Calculated properties

PdNi3Si8 in #65
functional: PET-OMat-S (machine-learned potential)
shear modulus (Hill average): 22.76 GPa
Young's modulus (Hill average): 64.69 GPa

AuCuSn2 in P-6m2
functional: PET-OMat-S (machine-learned potential)
shear modulus (Hill average): 24.48 GPa
Young's modulus (Hill average): 65.89 GPa
elastic constant C11: 95.08 GPa
elastic constant C12: 59.82 GPa
elastic constant C13: 51.11 GPa
elastic constant C33: 130.5 GPa

HMnSe2 in #63
functional: PET-OMat-S (machine-learned potential)
shear modulus (Hill average): 15.93 GPa
Young's modulus (Hill average): 42.17 GPa
Poisson's ratio (Hill average): 0.324
longitudinal speed of sound in a polycrystal: 3.632 km/s
transverse speed of sound in a polycrystal: 1.853 km/s
elastic Debye temperature: 231.1 K

Mg3Sb2P4 in #215
functional: MACE-MPA-0 (machine-learned potential)
shear modulus (Hill average): 13.68 GPa
Young's modulus (Hill average): 37.50 GPa
elastic constant C11: 65.26 GPa
elastic constant C12: 40.07 GPa
elastic constant C44: 14.45 GPa
Poisson's ratio (Hill average): 0.371

ScInN2 in #166
functional: PET-OMat-S+D3(BJ) (machine-learned potential)
shear modulus (Hill average): 104.9 GPa
Young's modulus (Hill average): 262.6 GPa
elastic constant C11: 353.3 GPa
elastic constant C12: 103.2 GPa
elastic constant C13: 89.63 GPa
elastic constant C33: 317.3 GPa

Ga2AlPAs2 in #6
functional: SevenNet-0 (machine-learned potential)
shear modulus (Hill average): 30.79 GPa
Young's modulus (Hill average): 80.28 GPa

Pb4S2SeTe in P3m1
functional: PET-OMat-S (machine-learned potential)
shear modulus (Hill average): 6.65 GPa
Young's modulus (Hill average): 18.58 GPa
elastic constant C11: 44.30 GPa
elastic constant C12: 37.23 GPa
elastic constant C13: 18.61 GPa
elastic constant C33: 40.01 GPa

SnGeSi14 in P-42m
functional: PET-OMAD-S (machine-learned potential)
shear modulus (Hill average): 45.37 GPa
Young's modulus (Hill average): 114.9 GPa
elastic constant C11: 125.8 GPa
elastic constant C12: 60.75 GPa
elastic constant C13: 59.84 GPa
elastic constant C33: 126.1 GPa

PtNi3Si8 in #65
functional: PET-OMat-S (machine-learned potential)
shear modulus (Hill average): 25.14 GPa
Young's modulus (Hill average): 71.20 GPa

InGaAlSb3 in #156
functional: PBE
remark: doubtful
shear modulus (Hill average): 23.57 GPa
Young's modulus (Hill average): 59.62 GPa
elastic constant C11: 75.98 GPa
elastic constant C12: 28.60 GPa
elastic constant C13: 21.53 GPa
elastic constant C33: 85.49 GPa

CoAl2 in #164
functional: EAM (force field)
remark: doubtful: it relaxed to a cell whose proportions differ from the given one's by over 8%
shear modulus (Hill average): 43.67 GPa
Young's modulus (Hill average): 113.4 GPa
elastic constant C11: 156.2 GPa
elastic constant C12: 65.09 GPa
elastic constant C13: 57.72 GPa
elastic constant C33: 168.7 GPa

CdZnTe2 in P3m1
functional: r2SCAN
shear modulus (Hill average): 18.24 GPa
Young's modulus (Hill average): 48.05 GPa
elastic constant C11: 67.48 GPa
elastic constant C12: 32.66 GPa
elastic constant C13: 26.64 GPa